DFT results

Calculations on hydrogen interstitial at the coincident-site interface joining RuAl(110) to the Ti-terminated TiN(111) face (solute coverage 1 atom per 1.64 nm², 13:21 coincidence cell, 11.3° rotation, TiN strained 1.7% and -1.2%) with r2SCAN (remark: not checked against measurements; an idealized interface, with no sites tried inside the TiN; the conductor would break within itself first) yield an interstitial-solute segregation energy to the RuAl fracture surface from bulk RuAl (negative for favorable segregation) of -1.11 eV. Calculations on RuAl(110) / TaN(0001) (WC type, Ta-terminated) coincidence interface containing interstitial O (solute coverage 1 atom per 1.51 nm², 6:10 coincidence cell, 24.7° rotation, TaN strained 1.6% and -0.5%) with r2SCAN (remark: not checked against measurements; an idealized interface, with no sites tried inside the TaN; its electronic state is unsure; the host has moments that may be an artifact; the conductor would break within itself first) yield an interstitial-solute segregation energy to the RuAl fracture surface from bulk RuAl (negative for favorable segregation) of -2.30 eV. Calculations on interstitial O at the RuAl(110)/Ti(0001) coincidence interface (area per solute 1.26 nm², surface cell ratio 10:18, relative rotation 5.3°, residual Ti strain -2.2% / -4.2%) with r2SCAN (remark: not checked against measurements; an idealized interface, with no sites tried inside the Ti; a lower, rearranged form isn't counted; the conductor would break within itself first) yield a free-surface segregation energy from an interstitial site in bulk RuAl (negative if bound) (solute on the Ti fracture surface) of -4.98 eV. Calculations on interstitial B at the RuAl(110)/Si-terminated 3C-SiC(111) interface (solute coverage 1 atom per 1.64 nm², 13:20 coincidence cell, 16.1° rotation, SiC strained 0.8% and -1.3%) with r2SCAN (remark: not checked against measurements; an idealized interface, with no sites tried inside the SiC; the host has moments that may be an artifact; a lower, rearranged form isn't counted; includes a transfer of charge that parted faces wouldn't have) yield a fracture-surface segregation energy of an interstitial solute relative to bulk RuAl, solute on the SiC side (negative if bound) of -1.47 eV.